Calculated properties

gaseous CF2Br2, name: dibromodifluoromethane by binary-encounter-Bethe (BEB) theory on G0W0 levels//ωB97X-D3(BJ) (remark: this method missed its lab check) => peak total electron-impact ionization cross section 11.5 Å²
a-In-Zn-O (cation ratio In:Zn = 5:1), In atom (bonded to 5 O; 3.33 Å from the defect) at interstitial H (charge +1; as a hydroxyl; nearest metals In at 2.5 Å, In at 2.6 Å, In at 2.7 Å, In at 2.8 Å and Zn at 2.9 Å) by r2SCAN (remark: not checked against measurements; a learned potential made the glass; without the cell's charged background, about 0.2 eV higher per unit of positive charge; with the core hole its sign may differ) => initial-state In 1s binding-energy shift (relative to its element's mean in the defect-free film) -0.07 eV, initial-state In 1s binding-energy shift (relative to the same atom without the defect) 0.15 eV
gaseous Rh(MeCp)(CO), name: carbonyl(methylcyclopentadienyl)rhodium by binary-encounter-Bethe (BEB) theory on G0W0 levels//ωB97X-D3(BJ) (remark: not checked against measurements; a ground state's spin is unsure) => total electron-impact ionization cross section at 8 eV 0.328 Å², total electron-impact ionization cross section at 10 eV 1.40 Å², total electron-impact ionization cross section at 12 eV 2.93 Å², total electron-impact ionization cross section at 15 eV 5.50 Å², total electron-impact ionization cross section at 20 eV 10.7 Å², total electron-impact ionization cross section at 30 eV 18.1 Å²
Ta₂O₅ in the amorphous state, reaction Ta-O + H2S → Ta-SH + H-O of one molecule with one Ta-O bond, for cleavage of one 1.84 Å bond selected for a low transition-state energy, where the attacked Ta has 6 O neighbors and the departing O has 2 Ta neighbors, with an Ta–O–Ta angle of 141° by transition-state theory on r2SCAN+rVV10 (remark: not checked against measurements; a learned potential made the glass; other bonds change too; the search is unsure in glasses with a metal; the attacked bond doesn't fully break; a higher saddle may lie on the way; no tunnelling or back reaction) => log10 of the rate per bond in s⁻¹ (in equilibrium with the gas at 1 bar, 400 °C) -2.2, log10 of the rate per bond in s⁻¹ (in equilibrium with the gas at 1 bar, 900 °C) 0.7
alpha-GaN, (Sc_Ga + Sn_Ga) complex, charge +1, atom: Sc with 4 N at 2.04 to 2.10 Å, part of the defect by HSE06 ΔSCF on r2SCAN geometries (remark: such values missed their lab check, which had only other elements) => core-level Sc 2p binding-energy shift (relative to Sc on Ga's site at charge 0) 0.46 eV
adlayer of RhCp on Rh(100), A = 1.16 nm² by optB88-vdW//rev-vdW-DF2 (remark: not checked against measurements; at best metastable in rev-vdW-DF2) => mean formation energy per adsorbate (5.2 per nm², against Rh(s), CH4(g) and H2(g)) 5.23 eV
α-AlF₃(011̄2) at the pentacoordinated surface site, ligand transfer F* + HBr → Br* + HF, which hands Br to a top Al atom (originally bonded to 5 F), cell area 1.92 nm² by rev-vdW-DF2//r2SCAN+rVV10 (remark: not checked against measurements) => adsorption energy before reaction (negative if bound) -0.85 eV
unsupported (001) nanosheet comprising 6 cationic layers of orthorhombic Pca21-HfO₂, bulk polarization along c, 1×2 supercell (52 Å²) containing 2 In in place of Hf in the central layers and 1 O vacancy, with 2 OH⁻ bound to the positive termination and as many H⁺ to the negative by r2SCAN+rVV10 (remark: not checked against measurements) => mean change on doping in the bond vectors of cation layer 1 (counted from the polarization's positive face) 0.02 Å, mean change on doping in the bond vectors of cation layer 2 (counted from the polarization's positive face) 0.04 Å, mean change on doping in the bond vectors of cation layer 3 (counted from the polarization's positive face) 0.16 Å, mean change on doping in the bond vectors of cation layer 4 (counted from the polarization's positive face) 0.31 Å, mean change on doping in the bond vectors of cation layer 5 (counted from the polarization's positive face) 0.52 Å, mean change on doping in the bond vectors of cation layer 6 (counted from the polarization's positive face) 0.49 Å